We ran r²SCAN+U shifted to the HSE06 gap on AcCr3(BO3)4 [R32, rhombohedral] and found that its refractive index at 589 nm (across c) is 1.95 and its refractive index at 589 nm (along c) is 1.86.
We ran r²SCAN+rVV10 shifted to the HSE06 gap on NaBiH2F8 [P-1, triclinic] and found that its refractive index at 589 nm (at 40° from a) is 1.47, its refractive index at 589 nm (at 34° from c) is 1.50 and its refractive index at 589 nm (at 44° from b) is 1.52.
We ran r²SCAN+U shifted to the HSE06 gap on Na5MoO5 [C2/m, monoclinic] and found that its refractive index at 589 nm (at 39° from a) is 2.00, its refractive index at 589 nm (at 14° from b) is 2.01 and its refractive index at 589 nm (at 20° from c) is 2.17.
We ran r²SCAN+U shifted to the HSE06 gap on SrZnCr(PO4)2 [P-1, triclinic] and found that its refractive index at 589 nm (at 29° from b) is 1.73, its refractive index at 589 nm (at 28° from c) is 1.74 and its refractive index at 589 nm (at 40° from a) is 1.76.
When UHSBr [R3m, rhombohedral] is calculated with r²SCAN+rVV10 shifted to the HSE06 gap, the refractive index at 589 nm (across c) is 3.59 and the refractive index at 589 nm (along c) is 2.24.
When KZnPO4 [Pna21] is calculated with r²SCAN shifted to the HSE06 gap, the refractive index at 589 nm (along a) is 1.57, the refractive index at 589 nm (along b) is 1.58 and the refractive index at 589 nm (along c) is 1.59.
When C12H19NO3 [P1, triclinic] is calculated with r²SCAN+rVV10 shifted to the HSE06 gap, the refractive index at 589 nm (perpendicular to the ac plane) is 1.60, the refractive index at 589 nm (at 6° from a) is 1.67 and the refractive index at 589 nm (at 7° from c) is 1.70.
Measurements on Y2O3 (Ia-3) find a refractive index of 1.9 (at 1000 nm) and a refractive index of 1.92 (average index). When Y2O3 [Pbca] is calculated with r²SCAN shifted to the HSE06 gap, the refractive index at 589 nm (along a) is 1.97, the refractive index at 589 nm (along b) is 1.95 and the refractive index at 589 nm (along c) is 1.95.
We ran r²SCAN+rVV10 shifted to the HSE06 gap on Zr2TeSe3 [Cc] and found that its refractive index at 589 nm (along c) is 3.67, its refractive index at 589 nm (along b) is 4.21 and its refractive index at 589 nm (perpendicular to the bc plane) is 3.55.
We ran r²SCAN shifted to the HSE06 gap on Rb3Nd2SmO6 [C2/m, monoclinic] and found that its refractive index at 589 nm (perpendicular to the ab plane) is 1.83, its refractive index at 589 nm (along a) is 1.92 and its refractive index at 589 nm (along b) is 1.92.
When MnV(PO4)2 [P1, triclinic] is calculated with r²SCAN+U shifted to the HSE06 gap, the refractive index at 589 nm (at 58° from a) is 1.79, the refractive index at 589 nm (at 47° from a) is 1.86 and the refractive index at 589 nm (at 31° from b) is 1.92.
When MgCr2O2(PO4)2 [P-1, triclinic] is calculated with r²SCAN+U shifted to the HSE06 gap, the refractive index at 589 nm (at 5° from c) is 1.30, the refractive index at 589 nm (at 46° from a) is 2.03 and the refractive index at 589 nm (at 33° from b) is 2.39.